KSi<sub>2</sub>N<sub>3</sub> [Cmc2<sub>1</sub>, No. 36] | r2SCAN shifted to the HSE06 gap | n<sub>a</sub>(589 nm) 2.09 | refractive index n<sub>b</sub> at 589 nm 1.99 | refractive index for 589 nm light polarised parallel to the c-axis 2.00
SrCaBiI [R-3m, No. 166] | r2SCAN+rVV10 shifted to the HSE06 gap | ordinary-ray index of refraction at a wavelength of 589 nm 2.81 | refractive index for 589 nm light polarised parallel to the c-axis 2.70
Cu<sub>3</sub>As<sub>4</sub>O<sub>6</sub>F<sub>6</sub> [Cm, No. 8] | r2SCAN shifted to the HSE06 gap | refractive index approximately perpendicular to (001) at a wavelength of 589 nm 1.90 | refractive index n<sub>b</sub> at 589 nm 1.95 | index of refraction at 3° to the a-axis for a wavelength of 589 nm 2.02
phosphorus triiodide (PI<sub>3</sub>) [P6<sub>3</sub>, No. 173] | r2SCAN+rVV10 shifted to the HSE06 gap | ordinary-ray index of refraction at a wavelength of 589 nm 2.72 | refractive index for 589 nm light polarised parallel to the c-axis 2.36
Cs<sub>3</sub>Au<sub>2</sub>Br [P4/mmm, No. 123] | r2SCAN shifted to the HSE06 gap | ordinary-ray index of refraction at a wavelength of 589 nm 2.44 | refractive index for 589 nm light polarised parallel to the c-axis 2.34
LaCuSe<sub>2</sub> [P2<sub>1</sub>/c, No. 14] | r2SCAN+rVV10 shifted to the HSE06 gap | refractive index n<sub>b</sub> at 589 nm 3.45 | refractive index at 589 nm nearly parallel to a* 3.52 | refractive index n for 589 nm light polarised at 8° to the c axis 3.53
ZnPtF5 [C2/c] | r2SCAN shifted to the HSE06 gap | refractive index n for 589 nm light polarised at 34° to the c axis 1.66 | refractive index n<sub>b</sub> at 589 nm 1.66 | index of refraction at 56° to the a-axis for a wavelength of 589 nm 3.08
CuInTeO<sub>6</sub> [P4<sub>2</sub>nm, No. 102] | r2SCAN shifted to the HSE06 gap | ordinary-ray index of refraction at a wavelength of 589 nm 3.08 | refractive index for 589 nm light polarised parallel to the c-axis 2.93
SrMnGe2S6 [C2/c] | r2SCAN+rVV10 shifted to the HSE06 gap | refractive index n<sub>b</sub> at 589 nm 2.48 | refractive index at 589 nm normal to the bc plane 2.50 | refractive index for 589 nm light polarised parallel to the c-axis 2.59
Pa<sub>2</sub>PoO<sub>7</sub> [R-3m, No. 166] | r2SCAN shifted to the HSE06 gap + SOC | ordinary-ray index of refraction at a wavelength of 589 nm 2.47 | refractive index for 589 nm light polarised parallel to the c-axis 2.53
ZnScInS3 [Cmcm] | r2SCAN shifted to the HSE06 gap | n<sub>a</sub>(589 nm) 2.93 | refractive index n<sub>b</sub> at 589 nm 2.96 | refractive index for 589 nm light polarised parallel to the c-axis 2.91
La<sub>3</sub>YTi<sub>4</sub>O<sub>14</sub> [R-3m, No. 166] | r2SCAN shifted to the HSE06 gap | ordinary-ray index of refraction at a wavelength of 589 nm 2.29 | refractive index for 589 nm light polarised parallel to the c-axis 2.28